Computed values

Q: What does ωB97X-D3(BJ) give for the gas-phase protolysis Rh(acac)(cod) + (CH3)3CNH2 → Rh((CH3)3CNH)(cod) + Hacac (Hacac: acetylacetone (enol), acac: acetylacetonate, cod: 1,5-cyclooctadiene)?
A: The length of the new rhodium–nitrogen bond in the first reaction product is 1.94 Å, the Mayer bond order of the new Rh-N bond in the first product is 0.78, the Hirshfeld stockholder charge on the first product's rhodium atom is 0.35 e, the interatomic distance R(H-O) of the newly created bond in the second product is 1.01 Å and the Mayer bond order (MBO) of the newly formed H–O bond in the second product is 0.86.